Calculated properties

[the Wannier-Mott model (on r2SCAN's masses and permittivity)] rosiaite-type calcium metaantimonate: binding energy of the exciton by the Wannier-Mott model = 0.447 eV, radius of the exciton by the Wannier-Mott model = 4.8 Å